r2SCAN predicts that Cl<sub>4</sub>CsF<sub>2</sub>KMn (I-4m2, No. 119) has an electron effective mass m* of 1.20 m_e.